First-principles data

crystal & space group & system & functional & remark & result \\
\hline
SiC & P6_3mc & vanadium replacing silicon at the carbon-core 30° Shockley partial basal dislocation, 4H polytype, Burgers vector 1/3⟨1-100⟩, line along ⟨11-20⟩, glide plane (0001), core structure: glide set, with its core atoms paired along the line, one defect per 12.3 Å of line & DFT (r2SCAN) & - & nearest-neighbour distance of V in the bulk, charge state 0 1.96 angstrom; Löwdin atomic charge on V in the bulk (q = 0) 1.13 e; m_Hirshfeld(V) in the bulk, q = 0 0.92 μB; relaxation volume Ω_rel in the bulk for charge state 0 3.9 Å^3 \\
an extra V atom in amorphous SiO2 & - & charge 0, mean over cells' lowest sites & DFT (r2SCAN) & this method missed its lab check; a learned potential made the glass & shortest V–X distance (X = any atom) 1.92 angstrom \\
Rh & Fm-3m & V on Rh's site at the 1/2⟨110⟩ 60° dislocation, Burgers vector 1/2⟨110⟩, line along ⟨110⟩, glide plane (111), one defect per 8.0 Å of line & DFT (PBEsol) & - & nearest-neighbor distance of V at the dislocation core 2.51 angstrom; Löwdin atomic charge of V at the dislocation core 0.38 e; distance of the lowest-energy site from the dislocation core centre 1.7 angstrom; excess Voronoi volume of the lowest-energy site, evaluated in the undecorated dislocation core -1.4 % \\